An In atom (neighbours O at 2.04, 2.08, 2.11, 2.14 and 2.19 Å; nearest metal Ga at 2.93 Å; 3.88 Å from the defect) at an O vacancy (charge +2; the missing O was bonded to 1 In and 2 Ga; nearest metals In at 2.1 Å, Ga at 2.6 Å, Ga at 2.7 Å, Ga at 2.8 Å and Zn at 3.0 Å) in amorphous InGaZnO4 was studied in HSE06 on r²SCAN geometries (remark: such values missed their lab check, which had only other elements; a learned potential made the glass; includes a lasting rearrangement of the glass), where its nuclear quadrupole interaction constant C_Q(¹¹⁵In) equals 334 MHz and its η (EFG) equals 0.26.